With DFT-HSE06, we obtain for a substitutional Os impurity at the Ti site (OsTi) in rutile TiO2 (charge +1, spin 3/2, about D2h symmetry, nucleus: Ti with 6 O at 1.91 to 2.01 Å, 3.6 Å from the atom with the most spin, mean of 4 alike) (remark: hardly checked against measurements for such a metal) an isotropic ⁴⁷Ti hyperfine coupling a of -0.28 MHz and an axial ⁴⁷Ti hyperfine coupling b (A∥ = a + 2b) of -0.18 MHz.